{"compound": "Ti-Mn compound TiMn₃", "space_group": "C2/m, no. 12", "method": "r2SCAN", "mean atomic volume [Å3/atom]": 14.3}